Computed values

bare Cu(111), inhibitor layer of CF3COOH (bound by CF3COOH → C2O2F3* + ½ H2), 1.48 nm² cell / RPBE//r2SCAN+rVV10 (remark: r2SCAN+rVV10 missed its lab check on layers' densities and losses) / ΔE_rxn per added molecule, 4 → 4.7 nm⁻²: 0.65 eV / ΔE_rxn per added molecule, 4.7 → 5.4 nm⁻²: 1.94 eV / ΔE_rxn per added molecule, 5.4 → 6.1 nm⁻²: 1.10 eV / ΔE_rxn per added molecule, 6.1 → 6.7 nm⁻²: 6.02 eV